First-principles data

PBEsol run on ZrMnGe in P-62m finished: formation enthalpy = -0.59 eV per atom
PBEsol run on Ba7CaO16(11-1) surface in Cm finished: surface energy per unit area = 0.44 J m-2